Within PBEsol, the band of the skeletal bend at C bonded to four Si (mixed with the motion of the slab's own bonds; symmetric Si-C stretch of C bonded to four Si; one mode per cell) at the reacting site after the step Si2H6(g) → Si2H5* + H* (at the two atoms of one dimer (bare Si and bare C)) on clean Si(001)-2×1 (2.4 nm² cell) (remark: not checked against measurements; the product may have lower forms) is found to have an IR intensity per cell with the field normal to the surface of 0.0 km/mol.

The band of the rock of SiH2 bonded to two O (mixed with the bend of OH bonded to Ga and Si; one mode per cell) at the reacting site after the step O-SiH2(NHtBu)* + H2O → O-SiH2(OH)* + tBuNH2 (earlier: SiH2(NHtBu)2 binds at O-H and loses NHtBu as tBuNH2) on amorphous InGaZnO4 slab bearing 6.9 OH per square nanometer of surface (cell covering 1.2 square nanometres) was studied in rev-vdW-DF2 (remark: not checked against measurements; one small patch, and a learned potential made the glass; the product may have lower forms), where its IR intensity per cell with the field normal to the surface equals 11 km/mol.

Within PBEsol, the band of the C-H stretch of CH bonded to two C and Hf (5 modes per cell) at the reacting site before the step O-Hf(C5H5)(OH)2* + H2O → O-Hf(OH)3* + CpH (earlier: HfCp(NMe2)3 binds at O-H and loses NMe2 as HNMe2, then H2O replaces the grafted group's NMe2 with OH, releasing HNMe2 (twice)) on α-cristobalite SiO2(101) with a single-silanol density of 4.9 nm⁻² (cell covering 1.6 square nanometres) (remark: not checked against measurements; rough, from few k-points) is found to have an absolute IR intensity A per cell (E ∥ surface, both directions summed) of 4.1 km/mol.

The band of the antisymmetric Si-N stretch of NH bonded to two Si (one mode per cell) at the reacting site after the step N-H* + SiMe3(NMe2) → N-SiMe3* + HNMe2 on β-Si3N4(10-10) with 4.5 NH2/nm² and 4.5 NH/nm² (cell covering 1.3 square nanometres) was studied in PBEsol (remark: not checked against measurements; the product may have lower forms), where its IR intensity per cell with the field normal to the surface equals 140 km/mol.

Within PBEsol, the band of the antisymmetric deformation of CH3 bonded to Si (2 modes per cell) at the reacting site before the step F* + SiMe3* → SiMe3F (earlier: SiMe3F dissociates at its bond to F) on pristine Mo(110) slab (cell covering 1.1 square nanometres) (remark: not checked against measurements) is found to have an IR intensity per cell with the field normal to the surface of 0.7 km/mol.

The band of the O-H stretch of hydrogen-bonded OH bonded to two Hf (the 2nd highest in wavenumber of 3 such; one mode per cell) at the reacting site after the step O-H* + TaCl5 → O-TaCl4* + HCl on HfO2(-111) (monoclinic, hydroxylated, terminal OH 2.3/nm², bridging OH 2.3/nm²) (cell covering 1.3 square nanometres) was studied in PBEsol (remark: not checked against measurements; the product may have lower forms; rough, from few k-points), where its absolute IR intensity A per cell (E ∥ surface, both directions summed) equals 2200 km/mol.